- *MoI₄ + *SiH₃ → *MoI₃ + *SiH₃I on Si-terminated Mo₅Si₃(110): rev-vdW-DF2 (remark: this method missed its lab check; only an estimate, as no saddle converged) transition-state energy relative to the separately adsorbed reactants 0.88 eV